First-principles data

1. m-HfO2, defect pair of an O monovacancy and a La substitutional on Hf, charge -2, spin 1/2, on the O site with 3 Hf at a mean 2.08 Å, about C1 symmetry, nucleus: Hf with 6 O at 2.03 to 2.31 Å, 3.24 Å from the atom with the most spin: DFT-HSE06 (remark: hardly checked against measurements for such a metal; the orbital term is left out, and may be large; the isotropic part lacks core polarization) ¹⁷⁷Hf HFC principal value A_ii (lowest in magnitude) -23.7 MHz, intermediate-magnitude principal value of the ¹⁷⁷Hf hyperfine tensor -26.9 MHz, largest-magnitude principal value of the ¹⁷⁷Hf hyperfine tensor -33.2 MHz